First-principles data

Calculations on Ag(C₂H₈N₂)₂⁺ (aq) (roughly tetrahedral, singlet, ligand bound by 4 amine N; ligand, in any protonation state: ethylenediamine) with B3LYP-D4/C-PCM with no outer waters yield a minimum Ag–N(amine) bond distance of 2.379 Å and a longest Ag–N_am bond length of 2.410 Å.